Simulation summary

fluorinated monoclinic HfO2(-111), with 18.3 F per nm², recoil ejection of F from the surface, kick 50° from the outward normal at a random open azimuth to the F atom, which has 1 F-Hf bond to the surface and is outermost, 1.31 nm² cell at 0 K | r2SCAN+rVV10 on r2SCAN geometries (remark: not checked against measurements) | frozen-atom removal energy (to take neutral F far away with every atom frozen) 7.22 eV
initially bare Cu(111), then modified (added I: 1.5 per nm²), recoil ejection of I from the surface, kick along the outward normal to the I atom, which has 3 I-Cu bonds to the surface and is outermost, 0.66 nm² cell at 0 K | RPBE on r2SCAN geometries (remark: the same calculation in r2SCAN missed its lab check on differences between elements' cohesive energies) | frozen-atom removal energy (to take neutral I far away with every atom frozen) 2.29 eV